Computed values

Task: estimate the r2SCAN on HSE06 geometries result for the silicon–beryllium complex (Si$_{\mathrm{Al}}$–Be$_{\mathrm{Al}}$) in wurtzite aluminum nitride (P6$_{3}$mc, hexagonal) (charge +1, spin 1/2, about Cs symmetry, nucleus: N with 3 Al at 1.89 Å, with the most spin) (remark: in a test radical the isotropic part was over 25% off the all-electron value).
Answer: isotropic ¹⁴N hyperfine coupling a 42.6 MHz and axial ¹⁴N hyperfine coupling b (A∥ = a + 2b) 34.3 MHz

Q: What does DD-PBE0 on HSE06 geometries give for the vacancy–carbon complex (V$_{\mathrm{B}}$–C$_{\mathrm{B}}$) in hexagonal boron nitride (at the measured lattice, charge 0, spin 1, about Cs symmetry, nucleus: N with 2 B at 1.40 Å, with the most spin) (remark: not fully relaxed)?
A: The isotropic ¹⁴N hyperfine coupling a is 44.3 MHz, the axial ¹⁴N hyperfine coupling b (A∥ = a + 2b) is 19.7 MHz, the quadrupole coupling eQVzz/h of ¹⁴N is 4.10 MHz and the net spin on the atom (in its Voronoi cell) is 0.802 electrons.